crystal	symmetry	system	functional	remark	¹⁷O principal hyperfine coupling constant (smallest in magnitude) [MHz]	principal component of A(¹⁷O) with the second-largest magnitude [MHz]	largest-magnitude principal value of the ¹⁷O hyperfine tensor [MHz]	core contribution to the ¹⁷O Fermi contact term [MHz]
m-hafnium oxide	-	Mn(Hf) defect, charge 0, spin 3/2, about C1 symmetry, nucleus: O with 1 Mn at 2.05 Å and 3 Hf at 2.16 to 2.27 Å, 2.05 Å from the atom with the most spin	HSE06 hybrid DFT	-	-2.03	-2.33	3.95	-1.27
low quartz (silica)	-	H(i)-As(Si) associate, charge +1, spin 1/2, about C1 symmetry, nucleus: O with 1 Si at 1.66 Å and 1 As at 1.71 Å, 1.71 Å from the atom with the most spin	HSE06 hybrid DFT	this charge is never the stable one	-18.0	-18.6	-78.8	15.6
corundum (alumina)	-	H(i)-H(i) associate, charge -1, spin 1/2, about C1 symmetry, nucleus: O with 4 Al at 1.86 to 1.98 Å and 1 H at 2.04 Å, 2.04 Å from the atom with the most spin	HSE06 hybrid DFT	this charge is never the stable one	-28.9	-29.0	-56.4	6.74
HZO	No. 7	Al(Zr) defect, polar orthorhombic phase, Hf and Zr in alternate (001) planes, charge +1, spin 1, about C1 symmetry, nucleus: O with 1 Al at 2.03 Å and 2 Hf at 2.17 to 2.32 Å, with the most spin, mean of 2 alike	HSE06 hybrid DFT	a lower, rearranged state exists	36.1	37.4	-148	52.9